{"compound": "OH-terminated amorphous Al₂O₃ (7.2 OH nm⁻²)", "system": "surface Al atom (bonded to 5 O, and to F of the adsorbate; 2.0 Å below the adsorbate-free surface's top heavy atom) beside intact adsorbed SiMe3F, coverage 0.90 per nm²", "method": "HSE06 ΔSCF on r2SCAN+rVV10 geometries", "remark": "its lab check passed, but had no case like this; one small patch, and a learned potential made the glass; the surface is metastable, as it has a lower form; its calibration, in a metal, may not carry over", "core-level Al 2p3/2 binding energy (from the vacuum level of the adsorbate-free surface, calibrated to one measured line) [eV]": 80.09}
{"compound": "clean NiAl(110)", "system": "surface Al atom (bonded to 6 Ni and 2 Al, and to N of the adsorbate; 0.4 Å above the adsorbate-free surface's top heavy atom; one of 2 alike) beside intact adsorbed Ti(NMe2)4, coverage 1.08 per nm²", "method": "PBEsol ΔSCF on r2SCAN+rVV10 geometries", "remark": "its lab check passed, but had no case like this; its calibration, in a metal, may not carry over", "core-level Al 2p3/2 binding energy (from the Fermi level, calibrated to one measured line) [eV]": 72.64}
{"compound": "bare RuAl(110)", "system": "surface Al atom (bonded to 6 Ru and 2 Al, and to O of the adsorbate; level with the adsorbate-free surface's top heavy atom; one of 2 alike) beside reacted RuO4 (split into O2Ru (on Al and Ru) and 2 × O (on Al and Ru)), coverage 1.00 per nm²", "method": "r2SCAN ΔSCF on r2SCAN+rVV10 geometries", "remark": "its lab check passed, but had no case like this; its calibration, in a metal, may not carry over; other products may be lower", "core-level Al 2p3/2 binding energy (from the Fermi level, calibrated to one measured line) [eV]": 71.98}
{"compound": "(0001) face of beta-Si₃N₄ bearing 6.0 NH₂ and 6.0 NH species per square nanometre", "system": "Al atom (in AlCl2; bonded to 2 Cl, and to 3 N of the surface) of the adsorbed product of the step N-H* + AlCl3 → N-AlCl2* + HCl, coverage 0.67 per nm²", "method": "PBEsol ΔSCF on r2SCAN+rVV10 geometries", "remark": "its lab check passed, but had no case like this; its calibration, in a metal, may not carry over; the product may have lower forms", "core-level Al 2p3/2 binding energy (from the vacuum level of the adsorbate-free surface, calibrated to one measured line) [eV]": 78.15}